| formula | symmetry | system | theory | heat of formation [eV per atom] |
|---|---|---|---|---|
| TmRu3B2 | P6/mmm, no. 191 | - | r2SCAN meta-GGA | -0.53 |
| Cu2SnBr6 | P21/c | - | r2SCAN+rVV10 | -0.55 |
| Ni7PtSi8 | P-1, no. 2 | - | DFT (PBEsol) | -0.60 |
| Co2B | I4/mcm | - | r2SCAN meta-GGA | -0.18 |
| Fe11Os5 | P4/mmm, no. 123 | - | r2SCAN meta-GGA | 0.08 |
| Li2PtF6 | P4_2/mnm, no. 136 | - | r2SCAN+rVV10 | -2.37 |
| SrCu2Ga | R-3m | - | r2SCAN meta-GGA | -0.28 |
| In2Ti2O7 | Pnma, no. 62 | NM calculation | r2SCAN meta-GGA | -2.58 |
| Nb2FeB2 | P4/mbm, no. 127 | - | r2SCAN meta-GGA | -0.67 |
| CoHPO3·H2O | Pca2_1, no. 29 | - | r2SCAN+rVV10 | -1.43 |
| CaYAlO4 | I4mm, no. 107 | - | r2SCAN meta-GGA | -3.50 |
| Y11NbF36 | P1, no. 1 | - | r2SCAN meta-GGA | -4.32 |